First-principles data

rock-salt ZnO in Fm-3m, #225 by an optimally tuned hybrid with spin-orbit coupling → calculated E_g 3.18 eV; vs observed: ZnO (wurtzite, P63mc): band gap 3.37 eV
In31YSe32S16 in Cm, #8 by HSEsol → calculated E_g 2.32 eV